Crystal  System  Theory  Remark  Result
gaseous AsCl2(NEtMe)  name: dichloro(ethylmethylamino)arsine  ωB97M-V without VV10//ωB97X-D3(BJ)  -  μ_tot 3.25 D
gas-phase protolysis CoCp(CO)2 + CH3OH → Co(CH3O)(CO)2 + CpH  -  r²SCAN-D4//ωB97X-D3(BJ)  the same calculation in ωB97M-V missed its lab check on transition metals' reaction enthalpies  H(products) − H(reactants) at 298 K 173.2 kJ mol⁻¹
the reaction CH3CH2OH* → CH2CH2OH* + H* on Rh(111) precovered with 6.0 Cl per nm²  1.01 nm² cell  rev-vdW-DF2  not checked against measurements  surface reaction energy ΔE, each adsorbate in its own cell 0.34 eV
gas-phase conversion of MoO2I2 to MoO2(CH3O)I via protonolysis by CH3OH with release of HI  -  transition-state theory with Eckart tunneling on PW6B95-D3(BJ)//ωB97X-D3(BJ)  the same calculation in ωB97M-V missed its lab check on rates  log₁₀[k_∞(100 °C)/(cm³ molec⁻¹ s⁻¹)] -20.8; log₁₀[k_∞(200 °C)/(cm³ molec⁻¹ s⁻¹)] -19.4; log₁₀[k_∞(300 °C)/(cm³ molec⁻¹ s⁻¹)] -18.5; log₁₀[k_∞(400 °C)/(cm³ molec⁻¹ s⁻¹)] -17.8